Computed values

Calculations on a surface Hf atom (bonded to 4 O, and to 2 Cl of the adsorbate; 0.5 Å below the adsorbate-free surface's top heavy atom) beside intact adsorbed Cl2 on clean m-HfO$_2$(001) (θ = 0.95 nm⁻²) with r2SCAN+rVV10 (remark: the surface is metastable, as it has a lower form; partly dissociated, with a bond stretched by over 18%; at best metastable, as a reacted form is lower; a bond of the surface opens) yield a shortest Hf–O bond length of 1.99 Å, a longest Hf–O bond of 2.11 Å, a distance from Hf to the nearest Cl atom of the adsorbate of 2.58 Å and a length of the longest hafnium–chlorine bond to the adsorbed species of 2.92 Å.